* Sn-O bond-breaking step in wet etching of a tin-oxo resist by aqueous NH3 (cluster model Sn(CH3)(OH)2-OSn(OH)2CH3), microsolvated by 3 extra waters, 1 mol/L etchant, metal binds the entering ligand first: ωB97M-V/SMD//B3LYP-D4 (remark: this method missed its lab check; includes the metal's uptake of water; the metal may hold too few waters; forms with a further bridge, which can be much lower, were left out) E_elec(RC) rel. to isolated reactants -75.4 kJ/mol, TS1 electronic energy relative to the free reactants (Sn-N bond forms) -52.9 kJ/mol, electronic energy ΔE of intermediate 1 (bond unbroken, new ligand other than H₂O on the metal centre) with respect to the free reactants -92.3 kJ/mol, relative electronic energy of TS2 (2 H transfers, separated reactants as zero) -52.1 kJ/mol, ΔE_el of INT2 vs. separated reactants (scissile bond intact, new non-aqua ligand on the metal) -99.5 kJ/mol, electronic energy of TS3 (Sn-O bond cleavage) relative to the separated reactants -76.3 kJ/mol
* aqueous-phase Ge-H cleavage reaction between HF and the GeH(SiH3)F-H cluster representing SiGe, 3 additional explicit water molecules, 1 M etchant, associative mechanism: ωB97M-V/SMD//B3LYP-D4 (remark: this method missed its lab check) E_elec(RC) rel. to isolated reactants -26.1 kJ/mol, electronic energy of TS1 (Ge–F bond formation and 2 H transfers) relative to the separated reactants -11.0 kJ/mol, electronic energy ΔE of the addition intermediate referenced to the free reactants -11.3 kJ/mol, electronic energy of the second transition state relative to the separated reactants (Ge-H breaks and 2 H transfers) 85.3 kJ/mol, E_el(product complex) − E_el(separated reactants) -34.6 kJ/mol
* HF2⁻-induced Si–O scission of Si(NH2)3-OSiH3 (SiON cluster model) in water, 3 additional explicit water molecules, 1 M etchant, associative mechanism: ωB97M-V/SMD//B3LYP-D4 (remark: this method missed its lab check) E_elec(RC) rel. to isolated reactants -45.9 kJ/mol, TS1 electronic energy relative to the free reactants (Si-F bond forms) -33.2 kJ/mol, electronic energy change from the separated reactants to the first intermediate (adduct) -110.3 kJ/mol, relative electronic energy of TS2 (2 H transfers, separated reactants as zero) -19.5 kJ/mol, E_el(INT2, adduct) − E_el(separated reactants) -32.2 kJ/mol, E_el(TS3, Si–O breaking and H transfer) − E_el(separated reactants) -28.6 kJ/mol
* the aqueous cleavage of the Si-N bond of SiF3-N(SiH3)2 (a cluster model of silicon nitride) by HF with acetic acid, 3 further explicit waters, etchant at 1 mol/L, its parts already together, associative path: ωB97M-V/SMD//B3LYP-D4 (remark: this method missed its lab check) E_elec(RC) rel. to isolated reactants -36.3 kJ/mol, TS1 electronic energy relative to infinitely separated reactants (Si-F bond forming, H transferring) -28.2 kJ/mol, electronic energy change from the separated reactants to the first intermediate (adduct) -82.4 kJ/mol, E_el(TS2, H transfer) − E_el(separated reactants) -36.4 kJ/mol, E_el(INT2, adduct) − E_el(separated reactants) -65.3 kJ/mol, TS3 electronic energy referenced to the free reactants (Si-O bond-forming step) -59.4 kJ/mol
* aqueous cleavage of the Si-O bond of Si(OH)3-OH by HF2⁻ with NH4⁺, associative mechanism, 3 additional explicit waters, preformed etchant complex at 1 mol/L: ωB97M-V/SMD//B3LYP-D4 (remark: this method missed its lab check) E_elec(RC) rel. to isolated reactants -53.7 kJ/mol, TS1 electronic energy relative to infinitely separated reactants (Si-F bond forming, H transferring) -15.2 kJ/mol, electronic energy change from the separated reactants to the first intermediate (adduct) -39.2 kJ/mol, E_el(TS2, H transfer) − E_el(separated reactants) -33.0 kJ/mol, E_el(INT2, adduct) − E_el(separated reactants) -50.2 kJ/mol, electronic energy of TS3 (Si-O bond cleavage) relative to the separated reactants -47.6 kJ/mol
* aqueous Si-N scission with OH⁻ as the etching species (Si(CH3)(NH2)2-NHSiH3 cluster for SiCN), 3 additional explicit water molecules, 1 M etchant, associative mechanism: ωB97M-V/SMD//B3LYP-D4 (remark: this method missed its lab check) E_elec(RC) rel. to isolated reactants -37.3 kJ/mol, TS1 electronic energy relative to the free reactants (Si-O bond forms) -6.7 kJ/mol, electronic energy ΔE of the addition intermediate referenced to the free reactants -33.5 kJ/mol, electronic energy of TS2 (Si-N bond cleavage and H transfer) relative to the separated reactants 0.6 kJ/mol, E_el(product complex) − E_el(separated reactants) -86.6 kJ/mol
* aqueous oxidation of the Si-H bond of Si(OSiH3)3-H (a cluster model of silicon's native oxide) by H2O2 with HCl, 3 additional explicit water molecules, 1 M preassociated etchant, stepwise oxidation: ωB97M-V/SMD//B3LYP-D4 (remark: this method missed its lab check) E_elec(RC) rel. to isolated reactants -25.2 kJ/mol, TS1 electronic energy relative to infinitely separated reactants (Si-O bond forming, H transferring) 26.5 kJ/mol, electronic energy ΔE of the addition intermediate referenced to the free reactants 24.6 kJ/mol, electronic energy of the second transition state relative to the separated reactants (H-O forms, Si-H breaks and O-O breaks) 65.5 kJ/mol, E_el(product complex) − E_el(separated reactants) -503.5 kJ/mol
* aqueous acid attack by H3O⁺ on cluster-modeled Al2O3 (Al(OH)2(H2O)-OAl(OH)2(H2O)) with hydrolytic Al-O bond rupture, microsolvated by 3 additional H2O, c(etchant) = 1 mol/L, bond hydrolysis: ωB97M-V/SMD//B3LYP-D4 (remark: this method missed its lab check; includes the metal's uptake of water; the metal may hold too few waters; forms with a further bridge, which can be much lower, were left out) E_elec(RC) rel. to isolated reactants -129.9 kJ/mol, classical barrier height for Al–O bond rupture relative to separated reactants -86.1 kJ/mol, E_el(product complex) − E_el(separated reactants) -103.0 kJ/mol
* aqueous-phase hydrolysis of the Si-O linkage by water in the Si(OH)3-OSi(OH)F2 cluster representing SiO2, associative mechanism, in pure water, 3 extra water molecules treated explicitly: ωB97M-V/SMD//B3LYP-D4 (remark: this method missed its lab check) E_elec(RC) rel. to isolated reactants -58.2 kJ/mol, electronic energy of TS1 (Si–O bond formation and 2 H transfers) relative to the separated reactants 2.4 kJ/mol, electronic energy ΔE of the addition intermediate referenced to the free reactants -6.9 kJ/mol, electronic energy of TS2 (Si-O bond cleavage and H transfer) relative to the separated reactants 11.2 kJ/mol, E_el(product complex) − E_el(separated reactants) -44.4 kJ/mol
* the aqueous cleavage of the Si-N bond of Si(OSiH3)(NH2)2-NHSiH3 (a cluster model of silicon oxynitride) by water, 3 further explicit waters, in pure water, associative path: ωB97M-V/SMD//B3LYP-D4 (remark: this method missed its lab check) E_elec(RC) rel. to isolated reactants -38.0 kJ/mol, TS1 electronic energy relative to the free reactants (Si-O bond forms) 33.4 kJ/mol, electronic energy change from the separated reactants to the first intermediate (adduct) -77.3 kJ/mol, E_el(TS2, H transfer) − E_el(separated reactants) -23.8 kJ/mol, E_el(INT2, adduct) − E_el(separated reactants) -30.1 kJ/mol, ΔE_el of the H-transfer transition state TS3 vs. separated reactants -25.0 kJ/mol
* Si-Si bond breaking by HF in the presence of H3O⁺ in water for silicon modeled as a SiH2(SiH3)-SiH3 cluster, direct mechanism with no adduct intermediate, 3 additional explicit waters, preformed etchant complex at 1 mol/L: ωB97M-V/SMD//B3LYP-D4 (remark: this method missed its lab check) E_elec(RC) rel. to isolated reactants -19.2 kJ/mol, electronic energy of the transition state relative to the separated reactants (Si-F forms, Si-Si breaks and 3 H transfers) 77.7 kJ/mol, E_el(product complex) − E_el(separated reactants) -98.2 kJ/mol
* aqueous cleavage of the Ge-Ge bond of GeH2(GeH3)-GeH3 (a cluster model of germanium) by HF with HCl, direct mechanism with no adduct intermediate, 3 additional explicit waters, preformed etchant complex at 1 mol/L: ωB97M-V/SMD//B3LYP-D4 (remark: this method missed its lab check) E_elec(RC) rel. to isolated reactants -29.7 kJ/mol, electronic energy of the transition state relative to the separated reactants (Ge-F forms, Ge-Ge breaks and 2 H transfers) 118.1 kJ/mol, E_el(product complex) − E_el(separated reactants) -25.4 kJ/mol